Simulation summary

Formula & Space group & System & Functional & Remark & Result & expt. \\
\hline
chalcopyrite AgInSe2 & I-42d & +0.5% biaxial strain in the (110) plane & PBE0 & - & computed minimum vertical band gap 1.567 eV & unstrained AgInSe2 (I-42d): band gap = 1.18 eV \\
GeO6PbTe & No. 188 & on the lattice of BaGeTeO6 & DFT-HSE06 & - & computed minimum vertical band gap 4.200 eV & - \\
lanthanum tantalate & No. 88 & at 15 GPa & DFT-HSE06 & - & computed minimum vertical band gap 6.375 eV & - \\
CuZnAs & P63mc & -3% biaxial strain in the (11-20) plane & DFT-HSE06 & doubtful & computed minimum vertical band gap 0.431 eV & - \\
Al3GaInN7Y2 & No. 8 & - & LAK & - & computed minimum vertical band gap 2.619 eV & - \\
SnGe11 & C222 & - & DFT-r2SCAN & doubtful: the gap is so narrow that the bands may be crossed or inverted & computed minimum vertical band gap 0.045 eV & - \\
Cd2Pb3S3Se2 & No. 166 & on the lattice of Mg2Pb3S3Se2 & DFT-HSE06 & - & computed minimum vertical band gap 1.317 eV; median energy of optical transitions 3.821 eV & - \\
Hg2MgSTe2 & No. 119 & -0.5% biaxial strain in the (110) plane & B3PW91 & - & computed minimum vertical band gap 1.261 eV & - \\